DFT-HSE06 run on wurtzite AlN [P63mc], Hf on Al's site next to Sc on Al's site, charge 0, spin 1/2, about C1 symmetry, nucleus: Sc with 4 N at 2.05 to 2.11 Å, part of the defect and with the most spin (remark: transition-metal guests' couplings missed their lab check; the orbital term is left out, and may be large) finished: isotropic component of the ⁴⁵Sc hyperfine interaction = 23.2 MHz, anisotropic hyperfine constant b of ⁴⁵Sc (A∥ = a + 2b) = 31.0 MHz